## GaZn$_{2}$AuBa [I4mm, tetragonal], substitutional europium impurity at the barium site ($\mathrm{Eu_{Ba}}$), 1 in 5
hybrid DFT (HSE06) results
substitution energy: -0.08 eV

## PtCoFe$_{9}$Mn [P4mm, tetragonal], substitutional aluminum impurity at the iron site ($\mathrm{Al_{Fe}}$) (site 2 of 6), 1 in 18
MACE-MPA-0 (machine-learned potential) results
substitution energy: -0.48 eV

## V [Im-3m], Y substituting for V, 1 in 32
BEEF-vdW results
substitution energy: 2.41 eV

## zero-dimensional perovskite tetracesium lead hexabromide [R$\bar{3}$c, rhombohedral], substitutional gallium impurity at the lead site ($\mathrm{Ga_{Pb}}$), 1 in 4
PET-OMat-S+D3(BJ) (machine-learned potential) results
substitution energy: 1.31 eV

## 1T-hafnium disulfide [P$\bar{3}$m1, trigonal], substitutional magnesium impurity at the hafnium site ($\mathrm{Mg_{Hf}}$), 1 in 9
rVV10 results
substitution energy: 3.43 eV

## Rh$_{2}$BaSb [R$\bar{3}$m, rhombohedral], substitutional silicon impurity at the antimony site ($\mathrm{Si_{Sb}}$), 1 in 8
rev-vdW-DF2 results
remark: doubtful: it includes the strain energy of another functional's geometry
substitution energy: -0.49 eV

## SnTi$_{4}$C$_{2}$Se [P$\bar{6}$m2, hexagonal], substitutional hafnium impurity at the titanium site ($\mathrm{Hf_{Ti}}$) (site 1 of 2), 1 in 16
SevenNet-l3i5 (machine-learned potential) results
substitution energy: 0.01 eV

## B2 CuPd, substitutional gold impurity at the palladium site ($\mathrm{Au_{Pd}}$), 1 in 16
DFT (PBEsol) results
substitution energy: -0.18 eV

## ZrHf$_{2}$Al$_{4}$C$_{6}$ [R3m, rhombohedral], substitutional nitrogen impurity at the carbon site ($\mathrm{N_{C}}$) (site 2 of 6), 1 in 24
DFT (r2SCAN) results
substitution energy: -3.36 eV

## 4Hb-tantalum disulfide [P6$_{3}$/mmc, hexagonal], substitutional magnesium impurity at the tantalum site ($\mathrm{Mg_{Ta}}$) (site 1 of 2), 1 in 12
HSE06+D3(BJ) results
substitution energy: 0.86 eV

## Nb$_{2}$TaN$_{3}$ [Imm2, orthorhombic], substitutional oxygen impurity at the nitrogen site ($\mathrm{O_{N}}$) (site 4 of 4), 1 in 12
DFT (r2SCAN) results
substitution energy: -0.93 eV

## Sr$_{5}$O$_{4}$ [I4/m, tetragonal], substitutional calcium impurity at the strontium site ($\mathrm{Ca_{Sr}}$) (5-fold site), 1 in 20
r2SCAN-L results
remark: doubtful: it includes the strain energy of another functional's geometry
substitution energy: -0.22 eV

## AlIn$_{4}$AsSb$_{4}$ [P1, triclinic], substitutional tin impurity at the indium site ($\mathrm{Sn_{In}}$) (site 4 of 4), 1 in 12
optB88-vdW results
remark: doubtful: it includes the strain energy of another functional's geometry
substitution energy: 0.48 eV

## NiAuSn6 [C2/m], As substituting for Sn (site 3 of 4), 1 in 24
MACE-MPA-0 (machine-learned potential) results
substitution energy: -0.12 eV

## AgAlS2 [P3m1], As substituting for Ag, 1 in 9
DFT (r2SCAN) results
substitution energy: 1.69 eV

## NaAuPbTe2 [P-1], Ag substituting for Pb, 1 in 6
r2SCAN+rVV10 results
substitution energy: 1.58 eV